Simulation summary

Formula & Space group & Functional & Remark & E$_{f}$ [eV atom⁻¹] \\
\hline
magnesium zirconium nitride (MgZrN$_{2}$) & I4$_{1}$/amd & PET-MAD-S 1.6 (machine-learned potential) & - & -1.67 \\
calcium magnesium boride (Ca$_{3}$MgB$_{16}$) & Pm & rMS-RPBEl & doubtful: it includes the strain energy of another functional's geometry & -0.24 \\
InB3As4 & Cm & rSCAN & doubtful: it includes the strain energy of another functional's geometry & 0.28 \\
ruthenium oxide (Ru$_{4}$O$_{5}$) & Cmcm & vdW-DF-cx & doubtful: it includes the strain energy of another functional's geometry & -0.57 \\
lead tin oxide (Pb$_{2}$Sn$_{3}$O$_{8}$) & C2/m & DFT-r2SCAN & - & -1.68 \\
Pt3AgCu2Al2 & Pmmm & MACE-MPA-0 (machine-learned potential) & - & -0.55 \\
Cr-Mn-Co-Al compound CrMnCo$_{4}$Al$_{2}$ & P4/mmm & DFT-PBEsol & - & -0.30 \\
GaAl$_{7}$P$_{2}$As$_{6}$ & Pm & DFT-r2SCAN & - & -0.63 \\